Simulation summary

orthorhombic B₄Ir₄LaLuN₂ in No. 65 | r2SCAN-L | volume 12.6 Å³ per atom
NaN3 in C2/m | PBEsol | density 1.850 g/cm³ | mean distance to the nearest neighbour 1.510 Å | mean distance from Na to its 6 nearest neighbours 2.505 Å; vs measured: NaN3 (hexagonal, R-3m): density 1.846 g/cm³ (293 K)
tetragonal AuBe₂GaSe₄ in No. 121 | MACE-MPA-0+D3(BJ) (machine-learned potential) | elastic constant C44 20.86 GPa | Poisson's ratio (Hill average) 0.370 | longitudinal speed of sound in a polycrystal 4.051 km/s | transverse speed of sound in a polycrystal 1.838 km/s | elastic Debye temperature 225.9 K
Al2In2PAsSb2 in Cm, -1% uniaxial strain along [100] | MACE-MPA-0 (machine-learned potential) | energy relative to the unstrained cell 0.672 meV/atom | uniaxial stress, positive in tension -0.761 GPa
Sc3TiCu4 in P4/mmm | HSE06 | computed band gap 0.00 eV
rhombohedral CuNZr₂ in No. 166 | HISS | density of states within about 0.2 eV of the Fermi level 0.305 states/eV per atom | mean Fermi velocity 5.447 10⁵ m/s
triclinic Br₃INb₂O₂ in No. 1, uniaxial strain ∥ [010]: +2% | r2SCAN+D3(BJ) | lattice constant a 3.879 Å | lattice constant b 7.317 Å | lattice constant c 7.323 Å | density 5.005 g/cm³ | mean distance to the nearest neighbour 2.258 Å | shortest distance from O to its first shell of neighbours 1.822 Å
rutile tin dioxide, uniaxial strain ∥ [100]: +2.4% | PBEsol | energy relative to the unstrained cell 2.421 meV/atom | uniaxial stress, positive in tension 2.709 GPa